Relaxed structures from a DFT study of an O vacancy near the interface of monoclinic ZrO2(001) on amorphous SiO2

They can include metastable forms and reference structures, such as a clean host or a free molecule. Learned potentials proposed many of the starting structures, and made any amorphous part.

A periodic cell (O177Si39Zr50, charge +2), relaxed in r2SCAN:
266
Lattice="11.5549 0 0 0.1303 11.6515 0 0 0 26.6745" pbc="T T T"
O 0.696 4.331 0.126
O 2.974 8.629 0.123
O 8.436 8.77 0.17
O 10.525 1.94 0.296
O 6.121 4.068 0.318
O 0.597 9.26 0.36
O 2.769 2.284 0.472
O 9.693 4.782 0.503
O 7.545 0.257 0.599
Zr 5.85 11.44 0.592
O 5.798 7.007 0.656
Zr 3.897 6.849 1.01
Zr 10.225 9.259 1.208
Zr 0.799 2.253 1.276
Zr 7.7 4.503 1.28
Zr 4.68 3.127 1.375
Zr 9.173 0.855 1.535
Zr 2.433 10.215 1.521
Zr 11.565 5.58 1.721
Zr 7.02 8.085 1.724
O 1.162 0.333 1.79
O 3.718 4.984 1.797
O 10.596 7.34 1.825
O 8.277 2.689 1.891
O 6.003 9.815 1.917
O 5.473 1.44 2.348
O 7.851 6.21 2.498
O 10.193 10.804 2.511
O 0.853 3.769 2.62
O 3.343 8.41 2.568
O 3.891 11.034 2.702
O 10.881 1.712 2.837
O 1.629 6.31 2.762
O 8.742 8.749 2.837
O 6.297 4.053 2.878
O 1.174 9.771 3.148
O 3.476 2.852 3.201
O 8.138 0.545 3.341
O 10.372 5.151 3.302
O 5.885 7.599 3.41
Zr 2.626 4.669 3.729
Zr 0.234 0.002 3.751
Zr 7.176 2.34 3.772
Zr 9.529 7.017 3.813
Zr 4.88 9.421 3.761
Zr 4.001 1.059 4.038
Zr 1.796 7.997 4.125
Zr 6.349 5.727 4.224
Zr 8.708 10.403 4.228
Zr 10.942 3.338 4.261
O 1.969 0.734 4.446
O 4.343 5.396 4.52
O 11.306 7.637 4.515
O 6.708 10.034 4.535
O 8.921 3.025 4.579
O 5.878 1.321 5.06
O 10.621 10.666 5.115
O 1.321 3.679 5.155
O 8.267 5.988 5.168
O 3.673 8.322 5.17
O 4.405 10.818 5.336
O 11.277 1.485 5.417
O 6.66 3.812 5.441
O 2.074 6.149 5.405
O 9.046 8.447 5.455
O 3.613 2.094 5.896
O 1.363 9.102 5.859
O 10.564 4.428 6.013
O 8.32 11.414 6.004
O 5.983 6.679 6.066
Zr 1.626 1.745 6.381
Zr 8.536 4.074 6.448
Zr 3.943 6.402 6.437
Zr 10.954 8.688 6.408
Zr 6.297 11.038 6.376
Zr 9.982 0.419 6.806
Zr 5.342 2.767 6.777
Zr 0.779 5.098 6.845
Zr 3.121 9.724 6.782
Zr 7.75 7.405 6.875
O 2.188 11.543 7.1
O 9.071 2.264 7.219
O 4.421 4.58 7.199
O 6.782 9.201 7.169
O 11.428 6.918 7.261
O 6.232 1.051 7.708
O 10.955 10.345 7.701
O 1.649 3.373 7.768
O 8.625 5.692 7.838
O 4.018 8.022 7.805
O 0.11 1.268 8.026
O 4.808 10.59 7.967
O 7.07 3.631 8.063
O 2.461 5.947 8.074
O 9.434 8.235 8.098
O 1.969 9.34 8.501
O 8.883 0.077 8.585
O 4.259 2.432 8.567
O 11.228 4.742 8.671
O 6.692 7.079 8.74
Zr 7.975 1.884 9.005
Zr 5.705 8.879 9.027
Zr 1.105 11.188 8.974
Zr 3.345 4.242 9.057
Zr 10.31 6.567 9.161
Zr 4.724 0.6 9.358
Zr 9.451 9.896 9.432
Zr 0.149 2.916 9.454
Zr 7.147 5.246 9.527
Zr 2.509 7.617 9.52
O 2.725 0.213 9.748
O 7.45 9.594 9.792
O 5.135 4.901 9.94
O 9.713 2.429 9.969
O 0.536 7.147 9.986
O 6.626 0.848 10.32
O 11.339 10.21 10.274
O 2.027 3.201 10.37
O 9.025 5.442 10.492
O 4.447 7.8 10.451
O 0.466 0.993 10.628
O 7.404 3.316 10.618
O 5.182 10.315 10.577
O 2.859 5.648 10.692
O 9.774 7.996 10.789
O 4.34 1.648 11.123
O 2.126 8.95 11.136
O 9.031 11.052 11.202
O 11.333 3.908 11.328
Zr 2.318 1.217 11.632
O 6.747 6.16 11.59
Zr 9.285 3.648 11.707
Zr 4.74 5.959 11.729
Zr 7.119 10.541 11.696
Zr 0.118 8.342 11.789
Zr 6.169 2.215 11.877
Zr 10.818 11.649 11.928
Zr 3.879 9.548 11.98
Zr 1.567 4.638 12.11
O 7.577 8.815 12.436
O 3.066 11.242 12.43
Zr 8.484 7.083 12.459
O 5.024 3.869 12.577
O 1.49 6.964 12.63
O 11.052 9.922 12.776
O 9.696 1.679 12.916
O 2.559 2.917 12.938
O 7.264 0.69 12.966
O 7.656 3.101 13.145
O 4.026 7.782 13.083
O 0.713 0.646 13.222
O 9.448 4.966 13.198
O 10.578 7.119 13.227
O 5.517 10.615 13.151
O 3.301 5.46 13.353
Si 4.022 3.101 13.63
O 4.773 1.585 13.682
Si 8.292 1.728 13.75
O 0.486 4.844 13.718
Si 2.73 6.955 13.668
Si 10.687 5.65 14.015
Si 5.058 0.04 14.319
O 1.597 9.892 14.317
O 8.191 6.991 14.438
Si 0.862 11.376 14.545
O 3.943 3.571 15.123
O 2.29 7.472 15.14
O 3.964 11.048 15.113
O 10.9 11.134 15.11
O 8.226 1.691 15.368
O 6.143 0.27 15.476
O 10.55 5.497 15.614
Si 1.606 8.872 15.602
O 9.05 9.216 15.567
O 1.574 0.388 15.776
Si 8.344 7.761 15.837
O 11.608 8.745 16.017
Si 10.433 9.883 16.049
Si 6.909 1.403 16.325
Si 2.958 11.174 16.357
O 6.022 2.76 16.529
O 6.875 7.92 16.463
Si 4.633 3.618 16.57
O 2.46 9.665 16.745
O 4.798 5.191 16.88
O 9.182 7.032 17.048
Si 10.403 5.979 17.146
O 10.279 10.452 17.535
O 3.521 0.301 17.578
O 3.529 2.98 17.551
O 0.217 6.683 17.654
O 4.681 7.765 17.726
O 7.242 0.777 17.775
Si 6.195 8.366 17.842
O 6.432 9.952 17.942
Si 4.268 6.217 18.023
O 2.687 6.11 18.247
O 10.155 4.783 18.25
Si 3.13 1.664 18.376
O 1.552 1.599 18.674
Si 7.112 11.16 18.776
Si 1.251 6.467 18.872
Si 10.146 10.701 19.109
O 6.801 7.713 19.217
O 5.055 5.73 19.351
O 8.555 10.802 19.445
O 10.832 0.384 19.5
O 4.033 1.728 19.698
Si 10.867 4.41 19.685
Si 0.427 1.462 19.829
O 0.69 5.257 19.79
O 1.354 7.801 19.769
O 11.21 2.862 19.908
O 10.855 9.486 19.922
O 6.013 11.451 19.925
Si 6.283 6.461 20.091
O 7.494 5.43 20.339
Si 0.734 9.058 20.537
O 1.84 10.256 20.488
Si 4.874 0.787 20.691
O 9.915 4.767 20.947
O 1.225 1.052 21.208
O 5.875 1.734 21.521
Si 8.445 4.928 21.539
O 3.73 0.012 21.572
O 5.674 6.876 21.552
Si 2.255 11.392 21.582
O 5.328 4.244 22.048
O 0.502 8.716 22.119
O 7.825 3.537 22.168
Si 6.304 2.995 22.392
Si 5.21 5.759 22.614
O 8.485 6.07 22.715
O 1.812 10.804 23.054
O 3.727 5.921 23.194
Si 0.864 9.54 23.449
O 6.065 2.453 23.921
O 6.148 5.866 23.932
Si 7.664 6.351 24.079
O 11.101 10.032 24.239
O 10.116 0.82 24.516
O 1.811 4.927 24.472
O 1.555 8.528 24.527
O 3.454 1.513 24.558
Si 3.406 5.243 24.622
O 7.648 7.892 24.552
O 8.553 10.342 24.618
Si 4.805 2.397 24.908
O 10.273 3.353 24.88
O 4.2 3.894 25.013
O 10.898 5.796 25.002
Si 10.005 10.932 24.977
O 8.3 5.327 25.2
Si 10.878 1.934 25.371
Si 7.654 9.261 25.424
Si 9.774 4.767 25.543
O 0.949 1.583 25.581
Si 0.806 5.412 25.584
O 3.581 6.245 25.846
Si 2.58 1.187 25.885
O 6.275 9.965 25.885
Si 1.55 8.317 26.109
O 5.206 1.705 26.347
O 1.105 6.767 26.501
O 3.069 11.394 26.516
O 10.128 10.933 26.606

A periodic cell (O177Si39Zr50, charge +1, net moment 1 μB), relaxed in r2SCAN:
266
Lattice="11.5549 0 0 0.1303 11.6515 0 0 0 26.6745" pbc="T T T"
O 10.651 1.818 0.025
O 8.2 8.81 0.021
O 3.529 11.294 0.05
O 9.759 5.285 0.207
O 2.566 8.366 0.21
O 6.446 4.178 0.353
O 0.454 9.406 0.374
O 5.477 7.162 0.543
O 2.838 2.195 0.555
O 7.529 0.208 0.699
Zr 5.75 11.444 0.796
Zr 10.06 9.191 1.138
Zr 0.826 2.248 1.217
Zr 3.659 6.823 1.191
Zr 8.044 4.474 1.276
Zr 9.229 0.789 1.396
Zr 4.928 3.207 1.451
Zr 0.103 5.477 1.488
Zr 2.402 10.139 1.531
Zr 6.901 7.971 1.592
O 1.219 0.259 1.793
O 8.478 2.645 1.861
O 3.935 4.944 1.906
O 10.629 7.362 1.871
O 6.054 9.753 1.961
O 5.587 1.426 2.43
O 7.845 6.208 2.406
O 10.227 10.739 2.429
O 1.035 3.78 2.55
O 3.37 8.474 2.568
O 1.833 6.327 2.655
O 3.976 11.022 2.713
O 10.942 1.708 2.756
O 8.669 8.72 2.766
O 6.457 3.978 2.876
O 3.624 2.845 3.245
O 10.386 5.107 3.15
O 1.238 9.756 3.212
O 8.241 0.513 3.317
O 5.837 7.514 3.349
Zr 2.684 4.63 3.712
Zr 9.593 6.994 3.705
Zr 0.399 11.648 3.703
Zr 7.261 2.257 3.777
Zr 4.934 9.4 3.768
Zr 4.046 1.041 4.046
Zr 1.815 7.958 4.123
Zr 10.987 3.357 4.159
Zr 6.383 5.686 4.179
Zr 8.742 10.361 4.165
O 2.003 0.728 4.44
O 11.353 7.571 4.521
O 8.989 3.006 4.56
O 4.404 5.327 4.576
O 6.743 10.003 4.551
O 5.928 1.291 5.088
O 1.34 3.645 5.121
O 8.288 5.961 5.09
O 10.647 10.634 5.068
O 3.695 8.289 5.159
O 11.294 1.466 5.372
O 6.713 3.772 5.449
O 2.108 6.109 5.383
O 9.082 8.421 5.406
O 4.443 10.788 5.358
O 3.645 2.067 5.926
O 10.602 4.452 5.932
O 1.391 9.055 5.882
O 6.02 6.688 6.031
O 8.354 11.404 5.966
Zr 1.638 1.733 6.35
Zr 8.586 4.066 6.405
Zr 3.983 6.385 6.419
Zr 10.971 8.673 6.38
Zr 6.338 11.033 6.373
Zr 10.002 0.408 6.755
Zr 5.376 2.76 6.773
Zr 0.795 5.087 6.81
Zr 7.776 7.4 6.814
Zr 3.144 9.711 6.767
O 2.201 11.53 7.094
O 9.105 2.261 7.21
O 4.469 4.581 7.226
O 6.821 9.199 7.178
O 11.445 6.904 7.253
O 6.257 1.052 7.718
O 10.973 10.347 7.67
O 1.672 3.373 7.753
O 8.642 5.704 7.778
O 4.04 8.019 7.797
O 0.128 1.27 8.01
O 4.837 10.588 7.978
O 7.109 3.629 8.063
O 2.48 5.948 8.059
O 9.453 8.239 8.079
O 1.994 9.347 8.506
O 8.884 0.067 8.553
O 4.293 2.439 8.591
O 11.225 4.723 8.636
O 6.706 7.071 8.714
Zr 7.992 1.877 8.991
Zr 3.357 4.245 9.045
Zr 5.724 8.872 9.015
Zr 1.118 11.188 8.958
Zr 10.316 6.561 9.13
Zr 4.731 0.599 9.356
Zr 0.157 2.913 9.436
Zr 9.446 9.902 9.407
Zr 7.161 5.244 9.483
Zr 2.511 7.617 9.5
O 2.731 0.225 9.756
O 7.455 9.587 9.812
O 5.149 4.912 9.947
O 9.725 2.41 9.978
O 0.531 7.156 9.965
O 6.625 0.859 10.325
O 11.327 10.216 10.252
O 2.029 3.205 10.377
O 9.028 5.403 10.418
O 4.445 7.802 10.447
O 0.477 0.999 10.627
O 7.406 3.316 10.617
O 5.185 10.317 10.58
O 2.858 5.649 10.677
O 9.761 7.982 10.793
O 2.113 8.962 11.125
O 4.342 1.637 11.153
O 9.02 11.083 11.184
O 11.328 3.923 11.312
Zr 2.321 1.24 11.646
O 6.758 6.203 11.6
Zr 9.277 3.667 11.685
Zr 4.748 5.98 11.706
Zr 7.106 10.582 11.691
Zr 11.644 8.362 11.763
Zr 10.674 0.026 11.907
Zr 6.162 2.243 11.876
Zr 3.855 9.574 11.965
Zr 1.562 4.651 12.095
O 3.026 11.254 12.446
Zr 8.441 7.136 12.522
O 7.581 8.882 12.484
O 5.024 3.9 12.567
O 1.457 6.969 12.591
O 11.038 9.95 12.753
O 9.683 1.697 12.925
O 7.248 0.718 12.971
O 2.567 2.953 12.981
O 3.986 7.828 13.088
O 0.677 0.668 13.243
O 7.654 3.129 13.154
O 9.414 5.036 13.152
O 5.479 10.666 13.153
O 3.284 5.492 13.325
O 10.542 7.183 13.279
Si 2.692 6.979 13.636
O 4.759 1.643 13.744
Si 4.036 3.174 13.663
O 0.456 4.874 13.698
Si 8.279 1.752 13.757
Si 10.66 5.682 13.992
Si 5.023 0.075 14.334
O 1.543 9.899 14.318
O 8.055 7.046 14.498
Si 0.804 11.379 14.551
O 4.071 3.761 15.128
O 2.212 7.464 15.108
O 3.92 11.108 15.138
O 10.836 11.134 15.11
O 8.195 1.697 15.379
O 6.125 0.254 15.489
O 10.47 5.487 15.58
Si 1.547 8.866 15.59
O 8.983 9.229 15.621
O 1.502 0.361 15.811
Si 8.248 7.791 15.91
O 11.555 8.766 16.036
Si 10.376 9.898 16.07
Si 6.888 1.382 16.344
Si 2.9 11.155 16.375
O 5.997 2.728 16.586
Si 4.625 3.606 16.631
O 6.838 7.995 16.657
O 2.434 9.628 16.726
Si 10.326 5.956 17.11
O 9.108 7.009 17.064
O 4.83 5.099 17.206
O 3.432 2.873 17.427
O 0.127 6.676 17.617
O 10.223 10.477 17.555
O 3.41 0.232 17.655
O 7.212 0.748 17.793
O 4.587 7.73 17.781
Si 6.063 8.399 18.003
O 6.231 9.999 18.124
O 10.089 4.741 18.189
O 2.56 6.055 18.206
Si 4.153 6.211 18.183
Si 3.029 1.64 18.372
O 1.449 1.626 18.675
Si 1.146 6.478 18.844
Si 7.021 11.205 18.866
Si 10.066 10.723 19.128
O 10.72 0.428 19.511
O 6.553 7.803 19.453
O 8.475 10.784 19.479
O 3.931 1.787 19.691
Si 10.744 4.434 19.662
O 4.713 5.93 19.677
O 1.306 7.847 19.675
Si 0.326 1.497 19.836
O 0.539 5.326 19.807
O 11.127 2.904 19.932
O 10.8 9.521 19.94
O 5.879 0.001 20.05
O 7.206 5.463 20.387
Si 6.027 6.564 20.359
Si 0.693 9.068 20.508
O 1.784 10.281 20.487
Si 4.764 0.925 20.767
O 9.708 4.808 20.84
O 1.12 1.081 21.207
Si 8.29 5.064 21.513
O 3.612 0.095 21.605
O 5.641 1.963 21.634
Si 2.138 11.424 21.599
O 5.614 6.935 21.904
O 0.495 8.641 22.07
O 7.698 3.712 22.247
O 5.177 4.396 22.482
O 8.461 6.365 22.503
Si 6.202 3.14 22.562
O 1.596 10.821 23.037
Si 5.323 5.884 23.114
Si 0.722 9.489 23.419
Si 7.833 6.887 23.904
O 3.994 6.188 23.96
O 6.117 2.524 24.071
O 10.837 9.756 24.141
O 2.018 4.506 24.238
O 6.588 5.876 24.154
O 7.21 8.354 24.185
O 10.316 0.606 24.35
O 0.123 2.723 24.323
O 11.001 5.171 24.468
O 1.473 8.601 24.55
O 8.355 10.57 24.573
O 3.616 1.506 24.73
Si 0.613 4.135 24.906
Si 9.895 10.839 24.885
Si 3.292 5.156 24.993
O 9.072 6.867 24.957
Si 4.904 2.457 25.112
Si 11.326 1.466 25.234
Si 7.404 9.492 25.337
O 4.309 3.947 25.431
Si 10.309 6.094 25.574
O 1.212 0.848 25.746
O 6.074 10.181 25.895
Si 2.825 1.014 26.068
Si 1.15 8.283 26.091
O 11.593 7.014 26.16
O 2.777 5.934 26.288
O 5.36 1.792 26.527
O 0.7 4.057 26.55
O 10.018 10.873 26.506

A periodic cell (O177Si39Zr50, charge +2), relaxed in r2SCAN:
266
Lattice="11.5549 0 0 0.1303 11.6515 0 0 0 26.6745" pbc="T T T"
O 8.229 8.825 0.03
O 3.548 11.277 0.049
O 10.71 1.81 0.057
O 2.575 8.361 0.208
O 9.798 5.299 0.273
O 6.429 4.18 0.35
O 0.465 9.41 0.355
O 2.838 2.173 0.533
O 5.512 7.169 0.514
O 7.535 0.228 0.688
Zr 5.762 11.442 0.782
Zr 10.082 9.219 1.135
Zr 0.875 2.19 1.234
Zr 3.707 6.829 1.171
Zr 8.019 4.487 1.284
Zr 9.228 0.801 1.398
Zr 4.918 3.202 1.433
Zr 2.417 10.115 1.533
Zr 0.1 5.554 1.557
Zr 6.914 7.989 1.589
O 1.247 0.247 1.8
O 8.503 2.667 1.851
O 3.926 4.95 1.914
O 10.7 7.388 1.91
O 6.059 9.761 1.966
O 5.569 1.437 2.429
O 7.846 6.222 2.407
O 10.227 10.751 2.427
O 0.928 3.797 2.513
O 1.758 6.31 2.61
O 3.355 8.444 2.575
O 3.966 11 2.723
O 10.975 1.694 2.758
O 8.691 8.713 2.761
O 6.452 3.979 2.867
O 10.35 5.078 3.054
O 3.549 2.819 3.202
O 1.219 9.739 3.193
O 8.236 0.521 3.306
O 5.818 7.505 3.324
Zr 2.687 4.609 3.704
Zr 9.571 7.009 3.726
Zr 0.398 11.629 3.719
Zr 7.25 2.26 3.781
Zr 4.93 9.393 3.775
Zr 4.038 1.03 4.05
Zr 1.8 7.967 4.143
Zr 10.979 3.331 4.177
Zr 6.372 5.688 4.18
Zr 8.732 10.371 4.17
O 1.997 0.707 4.444
O 11.341 7.537 4.535
O 8.984 3.001 4.556
O 4.386 5.306 4.565
O 6.741 9.99 4.55
O 5.922 1.293 5.079
O 1.337 3.638 5.095
O 8.281 5.963 5.078
O 10.639 10.634 5.066
O 3.684 8.292 5.161
O 11.289 1.471 5.371
O 6.71 3.775 5.442
O 2.103 6.109 5.357
O 9.075 8.42 5.399
O 4.444 10.789 5.356
O 3.639 2.076 5.902
O 10.594 4.475 5.897
O 1.377 9.065 5.864
O 6.006 6.689 6.013
O 8.347 11.41 5.955
Zr 1.637 1.727 6.358
Zr 8.577 4.065 6.411
Zr 3.97 6.382 6.423
Zr 10.957 8.669 6.394
Zr 6.331 11.029 6.382
Zr 9.994 0.407 6.769
Zr 5.37 2.76 6.777
Zr 0.786 5.09 6.812
Zr 7.762 7.398 6.824
Zr 3.141 9.711 6.778
O 2.204 11.531 7.093
O 9.107 2.266 7.208
O 4.468 4.583 7.219
O 6.817 9.198 7.175
O 11.451 6.909 7.258
O 6.247 1.047 7.712
O 1.662 3.372 7.736
O 10.965 10.342 7.669
O 8.633 5.701 7.769
O 4.033 8.012 7.793
O 0.124 1.263 8.006
O 2.472 5.941 8.045
O 4.827 10.581 7.975
O 7.101 3.622 8.058
O 9.445 8.233 8.072
O 8.874 0.064 8.546
O 1.982 9.34 8.494
O 4.277 2.434 8.574
O 11.212 4.717 8.614
O 6.697 7.067 8.703
Zr 7.985 1.877 8.998
Zr 3.353 4.244 9.047
Zr 5.716 8.87 9.025
Zr 1.112 11.185 8.966
Zr 10.309 6.559 9.138
Zr 4.721 0.599 9.361
Zr 0.148 2.912 9.438
Zr 9.439 9.896 9.417
Zr 7.152 5.242 9.492
Zr 2.504 7.614 9.51
O 2.724 0.221 9.753
O 7.447 9.583 9.809
O 5.141 4.905 9.943
O 9.718 2.406 9.973
O 0.527 7.141 9.969
O 6.618 0.86 10.321
O 11.323 10.216 10.251
O 2.023 3.207 10.366
O 9.026 5.397 10.408
O 4.443 7.802 10.443
O 0.47 0.999 10.626
O 7.401 3.315 10.616
O 5.179 10.318 10.579
O 2.856 5.653 10.671
O 9.757 7.984 10.782
O 4.333 1.642 11.143
O 2.111 8.957 11.118
O 9.016 11.081 11.178
O 11.322 3.923 11.301
O 6.755 6.196 11.589
Zr 2.313 1.241 11.65
Zr 9.271 3.662 11.69
Zr 4.742 5.974 11.712
Zr 7.1 10.582 11.696
Zr 11.638 8.356 11.769
Zr 10.67 0.025 11.914
Zr 6.155 2.241 11.881
Zr 3.854 9.571 11.971
Zr 1.555 4.653 12.097
O 3.021 11.251 12.434
Zr 8.431 7.134 12.537
O 7.569 8.88 12.479
O 5.019 3.902 12.565
O 1.454 6.965 12.592
O 11.028 9.944 12.748
O 9.678 1.699 12.919
O 7.247 0.717 12.967
O 2.563 2.954 12.974
O 9.406 5.035 13.149
O 3.986 7.815 13.08
O 0.678 0.665 13.239
O 7.648 3.126 13.152
O 5.473 10.669 13.15
O 3.277 5.486 13.324
O 10.534 7.178 13.274
Si 2.689 6.975 13.641
O 4.757 1.644 13.732
Si 4.029 3.176 13.665
O 0.444 4.868 13.691
Si 8.276 1.75 13.759
Si 10.652 5.678 13.995
Si 5.021 0.079 14.336
O 1.543 9.899 14.314
O 8.052 7.044 14.501
Si 0.805 11.38 14.553
O 4.063 3.756 15.13
O 2.213 7.467 15.108
O 3.913 11.116 15.132
O 10.833 11.135 15.098
O 8.197 1.696 15.378
O 6.125 0.258 15.485
O 10.466 5.485 15.58
Si 1.548 8.87 15.591
O 8.986 9.227 15.611
O 1.5 0.363 15.812
Si 8.251 7.793 15.916
O 11.556 8.771 16.035
Si 10.374 9.901 16.066
Si 6.888 1.385 16.346
Si 2.901 11.161 16.378
O 5.999 2.732 16.578
Si 4.628 3.61 16.633
O 6.841 7.997 16.657
O 2.438 9.632 16.724
Si 10.33 5.956 17.114
O 9.116 7.013 17.064
O 4.838 5.106 17.196
O 3.438 2.882 17.438
O 10.218 10.487 17.545
O 0.139 6.669 17.61
O 3.416 0.239 17.652
O 7.211 0.752 17.793
O 4.592 7.734 17.785
Si 6.067 8.404 18.004
O 6.233 10.004 18.118
O 10.091 4.744 18.195
O 2.573 6.053 18.209
Si 4.165 6.212 18.183
Si 3.035 1.645 18.376
O 1.456 1.625 18.68
Si 1.156 6.472 18.841
Si 7.023 11.206 18.864
Si 10.067 10.725 19.121
O 10.726 0.424 19.51
O 6.565 7.811 19.452
O 8.478 10.785 19.476
O 3.936 1.785 19.697
Si 10.754 4.432 19.663
O 4.736 5.924 19.672
O 1.309 7.841 19.676
Si 0.329 1.495 19.837
O 0.552 5.318 19.802
O 11.128 2.9 19.935
O 10.801 9.516 19.924
O 6.013 11.648 20.052
O 7.231 5.478 20.399
Si 6.044 6.57 20.355
Si 0.691 9.065 20.497
O 1.785 10.275 20.488
Si 4.768 0.918 20.768
O 9.73 4.811 20.851
O 1.12 1.075 21.211
Si 8.311 5.062 21.52
O 3.615 0.089 21.607
O 5.646 1.951 21.644
Si 2.142 11.42 21.595
O 5.628 6.935 21.904
O 0.479 8.644 22.064
O 7.711 3.708 22.246
O 5.187 4.389 22.478
O 8.488 6.347 22.536
Si 6.215 3.134 22.554
O 1.603 10.815 23.04
Si 5.329 5.88 23.102
Si 0.724 9.486 23.407
O 3.995 6.174 23.947
Si 7.837 6.871 23.919
O 6.134 2.528 24.072
O 6.58 5.876 24.162
O 7.236 8.349 24.193
O 10.851 9.762 24.156
O 2.004 4.515 24.287
O 10.318 0.621 24.365
O 0.153 2.73 24.379
O 10.985 5.163 24.502
O 1.47 8.579 24.535
O 8.363 10.579 24.58
O 3.633 1.489 24.715
Si 9.904 10.847 24.885
Si 0.607 4.15 24.964
Si 3.306 5.154 24.992
O 9.047 6.838 25.015
Si 4.915 2.451 25.099
Si 11.35 1.452 25.245
Si 7.424 9.49 25.336
O 4.305 3.931 25.439
Si 10.307 6.089 25.606
O 1.229 0.809 25.745
O 6.091 10.168 25.904
Si 2.844 0.984 26.043
Si 1.163 8.283 26.077
O 11.611 7.001 26.194
O 2.813 5.941 26.292
O 5.36 1.787 26.522
O 10.027 10.888 26.512
O 0.663 4.1 26.622
